Calculated properties

RPBE predicts that F-doped Σ5 (001) twist grain boundary in fcc Ir (A = 0.74 nm² per solute) (remark: only its sign in r2SCAN was checked against measurements) has a free-surface minus interface segregation energy per solute atom (Rice-Wang, negative = embrittling), with the solute at its as-cleaved surface site of -2.67 eV.
RPBE gives P located at the Σ5 (001) twist grain boundary of bcc Mo (A = 0.99 nm² per solute) (remark: only its sign in r2SCAN was checked against measurements) a free-surface minus interface segregation energy per solute atom (Rice-Wang, negative = embrittling), with the solute at its as-cleaved surface site of -1.05 eV.